First-principles data

compound & space group & system & theory & remark & result \\
\hline
cubic titanium disulfide(001) surface & #227 & 7.2 Å film & PBE & - & surface energy 0.37 J/m² \\
Ti3Mo2WSe12 & #189 & - & LDA & doubtful: it includes the strain energy of another functional's geometry & energy of mixing from TiMoSe4 and TiWSe4 in the P-6m2 structure -0.554 meV/atom \\
rhombohedral antimony selenide & - & 2D form, 2 layers & PBE+D3(BJ) & - & cleavage energy 0.43 J/m² \\
Zn2SSe & #156 & - & LDA & - & calculated band gap 1.66 eV \\